DFT results

Q: What does optB86b-vdW on r2SCAN geometries give for Sc dissolved in tetragonal IrO2 (P42/mnm) (rich limits set by the pure elements or spontaneous vacancies, ignoring other compounds) (remark: the same calculation in r2SCAN missed its lab check)?
A: The Ir-rich equilibrium activation enthalpy of diffusion via V_Ir, with its most stable site as the zero of energy is 7.53 eV and the activation energy for Ir-vacancy-mediated diffusion at equilibrium under O-rich conditions, referenced to the most stable site is 4.69 eV.